Computed values

Q: What does PBEsol on HSE06 geometries give for the Al_Ge-Si_Ge associate in alpha-quartz GeO₂ (charge +1, spin 1, about C1 symmetry, nucleus: Ge with 4 O at 1.71 to 1.86 Å, 1.86 Å from the atom with the most spin)?
A: The quadrupole coupling eQVzz/h of ⁷³Ge is -39.8 MHz and the net spin on the atom (in its Voronoi cell) is -0.009 electrons.

Task: estimate the hybrid DFT (HSE06) result for the Fe_Ga-Ge_Ga associate in GaN (charge +1, spin 5/2, about Cs symmetry, nucleus: Ge with 4 N at 1.88 Å, part of the defect, 3.2 Å from the atom with the most spin).
Answer: quadrupole coupling eQVzz/h of ⁷³Ge -2.35 MHz, field-gradient asymmetry η 0.52, net spin on the atom (in its Voronoi cell) 0.008 electrons, net s spin on the atom (in its PAW sphere) 0.001 electrons, net p spin on the atom (in its PAW sphere) 0.004 electrons and net d spin on the atom (in its PAW sphere) 0.002 electrons

Task: estimate the DD-PBE0 on HSE06 geometries result for the Cl_O-Ge_Zr associate in m-ZrO₂ (charge 0, spin 1/2, on the O site with 3 Zr at a mean 2.09 Å, about C1 symmetry, nucleus: Ge with 4 O at 1.82 to 2.16 Å and 1 Cl at 2.43 Å, part of the defect and with the most spin) (remark: this charge is never the stable one; the sign means little, as η is near 1).
Answer: quadrupole coupling eQVzz/h of ⁷³Ge -30.8 MHz

Task: estimate the DD-PBE0 on HSE06 geometries result for the Ge_Al-Hf_Al associate in corundum (Al₂O₃) (charge +1, spin 1/2, about C3 symmetry, nucleus: Ge with 3 O at 1.83 Å, part of the defect and with the most spin) (remark: this charge is never the stable one).
Answer: quadrupole coupling eQVzz/h of ⁷³Ge 16.5 MHz and net spin on the atom (in its Voronoi cell) 0.408 electrons

Task: estimate the DD-PBE0 on HSE06 geometries result for the Ge_Si-S_O associate in alpha-quartz SiO₂ (charge +1, spin 1/2, about C1 symmetry, nucleus: Ge with 3 O at 1.70 to 1.72 Å and 1 S at 2.25 Å, part of the defect, 2.25 Å from the atom with the most spin).
Answer: quadrupole coupling eQVzz/h of ⁷³Ge -47.4 MHz and net spin on the atom (in its Voronoi cell) -0.003 electrons

Q: What does DD-PBE0 on HSE06 geometries give for Ge on Y's site next to Ge on Y's site in cubic Y2O3 (Ia-3) (charge +1, spin 1/2, on the Y site with 6 O at a mean 2.28 Å and the Y site with 6 O at a mean 2.28 Å, about C1 symmetry, nucleus: Ge with 4 O at 1.77 to 1.81 Å, part of the defect, 3.89 Å from the atom with the most spin) (remark: this charge is never the stable one)?
A: The quadrupole coupling eQVzz/h of ⁷³Ge is 29.3 MHz and the net spin on the atom (in its Voronoi cell) is 0.001 electrons.

Task: estimate the r2SCAN on HSE06 geometries result for the Ge_La-Y_La associate in hexagonal La₂O₃ (P3̄m1, trigonal) (charge 0, spin 1/2, about Cs symmetry, nucleus: Ge with 4 O at 1.88 to 1.93 Å, part of the defect and with the most spin) (remark: this charge is never the stable one).
Answer: quadrupole coupling eQVzz/h of ⁷³Ge 24.5 MHz and net spin on the atom (in its Voronoi cell) 0.431 electrons

Q: What does DD-PBE0 on HSE06 geometries give for Ge on Al's site next to Hf on Al's site in wurtzite AlN (P63mc) (charge +1, spin 1/2, about C1 symmetry, nucleus: Ge with 4 N at 1.91 to 1.94 Å, part of the defect and with the most spin) (remark: this charge is never the stable one)?
A: The quadrupole coupling eQVzz/h of ⁷³Ge is 19.7 MHz and the net spin on the atom (in its Voronoi cell) is 0.228 electrons.